Simulation summary

We ran HSEsol on Rh3La2Ge [R-3m, #166] (-3% biaxial strain in the (0001) plane) and found that its computed band gap is 0.0 eV. When Zn2BeSe3 [P3m1, #156] (at 1 GPa) is calculated with HSE, the computed band gap is 3.0 eV. When MoVSi3Ge [Cm, #8] (+4.5% biaxial strain in the (100) plane) is calculated with vdW-DF2, the computed band gap is 0.0 eV. When InHf4C2As [P-6m2, #187] is calculated with GGA-PBEsol, the density of states within about 0.2 eV of the Fermi level is 0.405 states/eV per atom, the shear modulus (Hill average) is 97.49 GPa, the Young's modulus (Hill average) is 241.3 GPa, the elastic constant C11 is 273.4 GPa, the elastic constant C12 is 83.87 GPa and the elastic constant C13 is 98.22 GPa. We ran r²SCAN on Zn3Ir6MoCr2 [Cmmm, #65] and found that its volume is 14 Å³/atom. When Zn3CdMgSe5 [R3m, #160] is calculated with DD-RSH-CAM, the computed smallest direct gap is 2.622 eV. When BaSrCa2O8 [C2/m] is calculated with r²SCAN (remark: doubtful), the electron effective mass is 0.82 m_e. When RhAu3Hf2 [P4mm, #99] is calculated with r²SCAN, the volume is 18 Å³/atom. We ran Hartree-Fock on GaZn2AgSe4 [I-42m, #121] (-2.4% uniaxial strain along [110]) (remark: without LO-TO splitting) and found that its highest zone-center phonon is 256 cm-1. We ran TASK on Mn8SeTe7 [P3m1, #156] (remark: not the ground state) and found that its magnetic moment is 2.5 μB/atom. When Al2Ag2S3O [Pc, #7] is calculated with HSE, the volume is 20 Å³/atom. We ran vdW-DF3-opt2 on ZnAgAuPt [P4mm, #99] and found that its formation energy is -0.2 eV/atom.